Simulation summary

| formula | system | method | remark | result |
|---|---|---|---|---|
| gaseous MnH(CO)5 | name: pentacarbonylhydridomanganese | ωB97M-V//ωB97X-D3(BJ) | not checked against measurements; far from the other functionals; the double hybrid and the other functionals disagree | adiabatic ionization energy 8.15 eV |
| gaseous C8H11 (SMILES C[C](C)C1=CC=CC1) | - | ωB97M-V//ωB97X-D3(BJ) | not checked against measurements | adiabatic ionization energy 6.31 eV |
| gaseous CFCFO | - | ωB97M-V//ωB97X-D3(BJ) | not checked against measurements; a ground state's spin is unsure | adiabatic ionization energy 10.38 eV |
| gaseous NHCl | name: chlorohydridonitrogen | PBE0-D3(BJ)//ωB97X-D3(BJ) | not checked against measurements; a ground state's spin is unsure | adiabatic ionization energy 10.39 eV |
| gaseous SnF3(thf) | name: trifluoro(tetrahydrofuran)tin | ωB97M-V//ωB97X-D3(BJ) | not checked against measurements | adiabatic ionization energy 7.41 eV |
| gaseous Mn(CO)5 | name: pentacarbonylmanganese | ωB97M-V//ωB97X-D3(BJ) | far from the other functionals | adiabatic ionization energy 7.08 eV |
| gaseous CHCHCN | - | ωB97M-V//ωB97X-D3(BJ) | not checked against measurements | adiabatic ionization energy (the cation is rearranged) 8.84 eV |
| gaseous SiH | name: silylidyne radical | ωB97M-V//ωB97X-D3(BJ) | - | adiabatic ionization energy 7.73 eV; adiabatic electron affinity 1.13 eV |
| gaseous GaH3 | name: gallium trihydride | ωB97M-V//ωB97X-D3(BJ) | not checked against measurements | adiabatic ionization energy (the cation is in loosely held pieces) 10.24 eV; vertical electron affinity 0.10 eV; adiabatic electron affinity 0.25 eV; anion vertical detachment energy 0.78 eV |
| gaseous Mo(CO)(N2) | name: carbonyl(dinitrogen)molybdenum | PBE0-D3(BJ)//ωB97X-D3(BJ) | not checked against measurements; a ground state's spin is unsure | adiabatic ionization energy 6.50 eV; vertical electron affinity 0.99 eV; adiabatic electron affinity 1.24 eV; anion vertical detachment energy 1.39 eV |
| gaseous CF2CFCCF2 | - | ωB97M-V//ωB97X-D3(BJ) | not checked against measurements | adiabatic ionization energy 8.30 eV |
| gaseous CCl4 | name: carbon tetrachloride | CCSD(T)//ωB97X-D3(BJ) | not checked against measurements | adiabatic ionization energy (the cation is in loosely held pieces) 10.80 eV; adiabatic electron affinity (the anion is much stretched) 1.02 eV |
| gaseous B(NH2) | name: amidoboron | ωB97M-V//ωB97X-D3(BJ) | not checked against measurements | adiabatic ionization energy 9.04 eV |
| gaseous Mo(CO)4(OH2) | name: aquatetracarbonylmolybdenum | ωB97M-V//ωB97X-D3(BJ) | not checked against measurements; far from the other functionals | adiabatic ionization energy 7.11 eV |
| gaseous SiH2(NC4H8) | name: dihydrido(pyrrolidino)silicon | ωB97M-V//ωB97X-D3(BJ) | not checked against measurements | adiabatic ionization energy 6.07 eV |
| gaseous Ir(CO)(PMe3) | name: carbonyl(trimethylphosphine)iridium | ωB97M-V//ωB97X-D3(BJ) | not checked against measurements; includes a large, rough spin-orbit shift | adiabatic ionization energy 6.81 eV; vertical electron affinity 0.12 eV; adiabatic electron affinity 0.58 eV |
| gaseous Zn(NEt2) | name: (diethylamido)zinc | B2GP-PLYP-D3(BJ)//ωB97X-D3(BJ) | not checked against measurements; the ion is at best metastable | adiabatic ionization energy 7.10 eV |
| gaseous AlMe2(CH2Ph) | name: (benzyl)dimethylaluminium | r2SCAN-D4//ωB97X-D3(BJ) | - | adiabatic ionization energy 7.35 eV |
| gaseous TaCl4(NMe3) | name: tetrachloro(trimethylamine)tantalum | ωB97M-V//ωB97X-D3(BJ) | not checked against measurements | adiabatic ionization energy 6.68 eV |
| gaseous Si(nBu)Cl | name: butylchlorosilicon | ωB97M-V//ωB97X-D3(BJ) | not checked against measurements | adiabatic ionization energy 7.98 eV |
| gaseous Ni | name: nickel atom | ωB97M-V//ωB97X-D3(BJ) | not checked against measurements | adiabatic ionization energy 7.50 eV |
| gaseous CHCCC | - | ωB97M-V//ωB97X-D3(BJ) | not checked against measurements | adiabatic ionization energy 9.91 eV |
| gaseous AlCl(NH2)2 | name: diamidochloroaluminium | B2GP-PLYP-D3(BJ)//ωB97X-D3(BJ) | not checked against measurements | adiabatic ionization energy 9.43 eV |
| gaseous Al(NEtMe) | name: (ethylmethylamido)aluminium | ωB97M-V//ωB97X-D3(BJ) | not checked against measurements | adiabatic ionization energy 7.62 eV |
| gaseous MoOI2 | name: diiodooxomolybdenum | ωB97M-V//ωB97X-D3(BJ) | not checked against measurements | adiabatic ionization energy 8.85 eV; adiabatic electron affinity 2.49 eV |
| gaseous HNEtMe | name: ethylmethylamine | r2SCAN-D4//ωB97X-D3(BJ) | - | adiabatic ionization energy 7.80 eV |
| gaseous GeF4 | name: germanium tetrafluoride | B2GP-PLYP-D3(BJ)//ωB97X-D3(BJ) | not checked against measurements | adiabatic ionization energy 14.93 eV; vertical electron affinity 0.19 eV; adiabatic electron affinity 1.37 eV; anion vertical detachment energy 3.63 eV |
| gaseous Fe(CO)2(CNMe) | name: dicarbonyl(methyl isocyanide)iron | ωB97M-V//ωB97X-D3(BJ) | not checked against measurements; a ground state's spin is unsure | adiabatic ionization energy 5.70 eV |
| gaseous ZrCl4(C2H4) | name: tetrachloro(ethylene)zirconium | ωB97M-V//ωB97X-D3(BJ) | not checked against measurements; DFT may falsely share the charge between the ion's pieces | adiabatic ionization energy (the cation is in loosely held pieces) 9.75 eV |
| gaseous Ta(SH)2 | name: bis(sulfanyl)tantalum | ωB97M-V//ωB97X-D3(BJ) | not checked against measurements; unsure, as CCSD(T) disagrees; a ground state's spin is unsure | adiabatic ionization energy (the cation is rearranged) 6.45 eV |
| gaseous GaMe2(NH2) | name: amidodimethylgallium | ωB97M-V//ωB97X-D3(BJ) | not checked against measurements | adiabatic ionization energy 8.59 eV |
| gaseous Ru(CO)2(thf) | name: dicarbonyl(tetrahydrofuran)ruthenium | ωB97M-V//ωB97X-D3(BJ) | not checked against measurements | adiabatic ionization energy 6.23 eV |